At the HSE06 ΔSCF on r2SCAN+rVV10 geometries level, a Br atom (bonded to H, and to Ti of the surface) of intact adsorbed HBr on bare anatase TiO2(101) (coverage 0.86 per nm²) (remark: its lab check passed, but had no case like this; at best metastable, as a reacted form is lower) shows a Br 3d5/2 BE (vs. E_vac of the adsorbate-free surface, one-point calibration to experiment) of 76.83 eV.